* LiNbO3-type lithium metatantalate, Rh_Ta, 1/8 substitution: DFT (PBEsol) energy of substitution 9.0 eV
* ordered Hg0.6Zn0.4Se [Cm, No. 8], Cd_Hg (site 2 of 3), 1/9 substitution: DFT (PBEsol) energy of substitution -0.7 eV